Calculated properties

Ba$_2$MgCu$_2$(0001) surface [R-3m] by DFT-r2SCAN (remark: on (0001), nearest to Ba) -> barrier to splitting adsorbed CO2 in r2SCAN 0.81 eV, transition-state energy for splitting CO2 in r2SCAN -1.74 eV
NbW$_4$(40-1) surface [C2/m] by DFT-r2SCAN (remark: on (40−1), next to Nb and W) -> barrier to splitting adsorbed CO2 in r2SCAN 0.32 eV, energy of CO2's fragments side by side in r2SCAN -3.49 eV
LaCu$_2$Sn$_2$(112) surface [P4/nmm] by DFT-r2SCAN (remark: on (112), next to Cu and La) -> barrier to splitting adsorbed CO2 in r2SCAN 0.90 eV, transition-state energy for splitting CO2 in r2SCAN -0.18 eV
CaBe2Ge2-type LaNi$_2$As$_2$(112) surface by DFT-r2SCAN (remark: on (112), next to La and Ni) -> barrier to splitting adsorbed CO2 in r2SCAN 1.36 eV, energy of CO2's fragments side by side in r2SCAN -0.05 eV, transition-state energy for splitting CO2 in r2SCAN -0.01 eV
MgSc6S8 [Fm-3m], (100) surface by DFT-r2SCAN (remark: on the ScS side of (100), next to Sc) -> barrier to splitting adsorbed CO2 in r2SCAN 0.92 eV, energy of CO2's fragments side by side in r2SCAN -0.35 eV, transition-state energy for splitting CO2 in r2SCAN -0.31 eV
CeNiCu(20-1) surface [C2/m] by DFT-r2SCAN (remark: on (20−1), C next to Ce, Cu and Ni, O to Ce) -> barrier to splitting adsorbed CO2 in r2SCAN 0.48 eV, transition-state energy for splitting CO2 in r2SCAN -2.03 eV
Sn5Se7 [C2/m], (001) surface by DFT-r2SCAN (remark: on the second side of (001), C next to Se, O to Sn) -> barrier to splitting adsorbed CO2 in r2SCAN 2.50 eV, barrier to splitting gaseous CO2 in r2SCAN 2.353 eV, energy of CO2's fragments side by side in r2SCAN 1.56 eV, transition-state energy for splitting CO2 in r2SCAN 2.35 eV
Pd$_4$Cu$_3$Ge(100) surface [I4/mmm] by DFT-r2SCAN (remark: on (100), nearest to Cu and Pd) -> barrier to splitting adsorbed CO2 in r2SCAN 1.27 eV, barrier to splitting gaseous CO2 in r2SCAN 1.143 eV, energy of CO2's fragments side by side in r2SCAN 0.47 eV, transition-state energy for splitting CO2 in r2SCAN 1.14 eV
LiCu$_2$Sn(11-20) surface [P6$_3$/mmc] by DFT-r2SCAN (remark: on (11−20), nearest to Cu and Li) -> barrier to splitting adsorbed CO2 in r2SCAN 0.98 eV, barrier to splitting gaseous CO2 in r2SCAN 0.253 eV, energy of CO2's fragments side by side in r2SCAN -0.51 eV, transition-state energy for splitting CO2 in r2SCAN 0.25 eV
YIn$_2$Sn(111) surface [P4/mmm] by DFT-r2SCAN (remark: on (111), C next to In, O to In and Y) -> barrier to splitting adsorbed CO2 in r2SCAN 0.79 eV, barrier to splitting gaseous CO2 in r2SCAN 0.467 eV, transition-state energy for splitting CO2 in r2SCAN 0.47 eV
TaZnAl(100) surface [Amm2] by DFT-r2SCAN (remark: on the Ta side of (100), C next to Ta, O to Al and Ta) -> barrier to splitting adsorbed CO2 in r2SCAN 0.18 eV, energy of CO2's fragments side by side in r2SCAN -2.56 eV, transition-state energy for splitting CO2 in r2SCAN -1.81 eV